Simulation summary

| compound | method | remark | result |
|---|---|---|---|
| MnS(100) on top of cubic ZrO2(110) | r²SCAN+rVV10 with HSE06 band edges | - | barrier height for holes going from MnS to ZrO2 2.50 eV; barrier height for electrons going from ZrO2 to MnS 0.321 eV |
| P4/nmm LaOBr(001) on F-43m GaAs(100), fit 2 | r²SCAN+rVV10 with HSE06 band edges | - | barrier height for holes going from LaOBr to GaAs -2.90 eV; barrier height for electrons going from GaAs to LaOBr 0.819 eV |
| Ia-3 Dy2O3(110) on P3121 Te(10-10) | r²SCAN+rVV10 with HSE06 band edges | 4f levels left out | barrier height for holes going from Dy2O3 to Te -2.42 eV; barrier height for electrons going from Te to Dy2O3 2.66 eV |
| ScAl3C3(10-10) on top of rhombohedral MoS2(0001) | r²SCAN+rVV10 with HSE06 band edges | - | barrier height for holes going from ScAl3C3 to MoS2 1.13 eV; barrier height for electrons going from MoS2 to ScAl3C3 0.451 eV |